First-principles data

VMo3Ge4Si4 (space group Imm2), (001)-plane biaxial strain: +2.4%, cell clamped out of plane / DFT (PBE) / mean distance to the nearest neighbour 2.643 Å / shortest distance from Si to its first shell of neighbours 2.606 Å / longest distance from Si to its first shell of neighbours 2.790 Å